DFT results

O vacancy with added NH near the interface of amorphous SiO2 on single-layer MoS2, 1.8 Å into the amorphous SiO2 from interface 1 | HISS (remark: one site in one model; includes a wider rearrangement of the stack; not checked against measurements) | binding energy (positive if bound) relative to a free NH radical (Fermi level at the VBM of monolayer MoS2) 6.13 eV
O vacancy plus added NH near the interface between amorphous Al2O3 and the amorphous InGaZnO4 beneath it, 0.2 Å into the amorphous InGaZnO4 from interface 1 | r²SCAN (remark: one site in one model; a lower structure may be missing; the passivant doesn't stay bonded at the defect; includes a wider rearrangement of the stack; an unsure charge correction; not checked against measurements) | binding energy (positive if bound) relative to a free NH radical (Fermi level at the VBM of amorphous InGaZnO4) 5.65 eV